compound	symmetry	functional	remark	result
Ti2NbMoN4	P-6m2	OFR2	-	calculated E<sub>gap</sub> 0.00 eV
Zn<sub>2</sub>HgCdTe<sub>4</sub>	Cm, no. 8	HSE	-	calculated E<sub>gap</sub> 1.23 eV
Rb<sub>2</sub>H<sub>2</sub>SSe	Pm, no. 6	rMGGAC	-	hole eff. mass (directional harmonic avg.) 1.213 mₑ
HgMg<sub>4</sub>Se<sub>2</sub>Te<sub>3</sub>	Imm2, no. 44	MACE-MPA-0 (machine-learned potential)	-	lowest optical phonon frequency at Γ (imaginary shown as negative) 24.39 cm⁻¹
Hf2MoCN2	Imm2	PBEsol+DMFT	-	max. long-lived d moment (PM state) 0.215 μB; largest instantaneous d-shell moment m<sub>inst</sub> 1.723 μB; mass enhancement factor 1.166
TiTa2NbC2	Pm	r²SCAN	-	V/N 13.7 Å^3/atom
Ag2Co5	I4/mmm	MACE-MPA-0 (machine-learned potential)	-	V/N 13.0 Å^3/atom
In<sub>8</sub>P<sub>7</sub>As	R3m, no. 160	GGA-PBEsol	doubtful: the gap is so narrow that the bands may be inverted	hole eff. mass (directional harmonic avg.) 0.112 mₑ